Simulation summary

[r2SCAN molecular dynamics] monoclinic HfO₂ (-111) slab, initially bare and then modified by exchanging O for 2 Cl (0.8 per nm²), recoil ejection of HfCl from the surface, E_kick = 19.6 eV away from the surface along its normal, on HfCl as a whole incl. bridging ligands, single run, 5 Hf-O, 1 Hf-Cl and 1 Cl-Hf anchoring bonds, Hf 1.77 Å below the topmost atom, 1.31 nm² cell, 0 K, fragment tracked as kicked atoms with attached ligands, dissociated ones removed (remark: may be off, as the trajectory didn't conserve energy well): fragment magnetic moment from atomic-sphere integration, t = 150.36 fs = 0.00 Bohr magnetons, fragment magnetic moment from atomic-sphere integration, t = 199.95 fs = 0.00 Bohr magnetons, fragment magnetic moment from atomic-sphere integration, t = 243.04 fs = 0.00 Bohr magnetons, fragment magnetic moment from atomic-sphere integration, t = 290.26 fs = 0.00 Bohr magnetons, fragment magnetic moment from atomic-sphere integration, t = 348.41 fs = 0.00 Bohr magnetons